Computed values

When a surface Zr atom (bonded to 6 O; 1.7 Å below the surface's top heavy atom; one of 3 alike) of hydroxylated m-ZrO2(-111) at a bridging OH coverage of 4.5 nm⁻² is calculated with HSE06 ΔSCF on r2SCAN+rVV10 geometries (remark: its lab check passed, but had no case like this; its calibration, in a metal, may not carry over; less sure for a transition metal in a compound), the core-level Zr 3d5/2 binding energy (from the vacuum level, calibrated to one measured line) is 185.89 eV.